Simulation summary

compound & symmetry & theory & DOS within ~0.2 eV of E_F [states/eV per atom] \\
\hline
Sc3Li2Zn & P4/mmm & MS-PBEl & 1.119 \\